With rev-vdW-DF2, we obtain for a neutral Mo-site vacancy (site 2 of 2) in ordered TaMoS3.5Te0.5 (space group No. 156) (36-atom cell, from the pure elements) a formation enthalpy of 6.06 eV.